DFT results

With optB88-vdW//rev-vdW-DF2, we obtain for the reaction Ru(dmpd)* + O* → Ru(CH3C(CH)CHC(CH2)CH3)* + OH* on Ru(0001) (dmpd: 2,4-dimethylpentadienyl) (remark: this method puts whole depositions too far uphill) a surface reaction energy ΔE, each adsorbate in its own cell of 0.40 eV.
Calculations on the reaction IMe → C5H7N2* + H* (by C-H scission; IMe = 1,3-dimethylimidazol-2-ylidene) on clean Mo(110) (slab cell with a surface area of 1.12 nm²) with RPBE//r²SCAN+rVV10 (remark: not checked against measurements) yield a reaction energy from the separated reactants to the adsorbed products, with the surface annealed of -1.71 eV.
Calculations on the reaction O-SiHCl2* + H → O-SiHCl* + HCl (ligand's removal by a hydrogen atom; following O-H* + SiHCl3 → O-SiHCl2* + HCl; the grafted Si is bonded to one O of the surface) on α-cristobalite SiO₂(101) at a hydroxyl coverage of 4.9 nm⁻² (one OH per silanol Si) (lateral cell size 1.63 nm²) with HSE06-D3(BJ)//r²SCAN+rVV10 with a CCSD(T) cluster correction (remark: not checked against measurements) yield an E_rxn (non-interacting reactants to non-interacting products) of 0.40 eV, an energy change on going from infinitely separated reactants to surface-bound products, before any desorb of 0.05 eV and an energy of desorption of the volatile reaction product of 0.36 eV.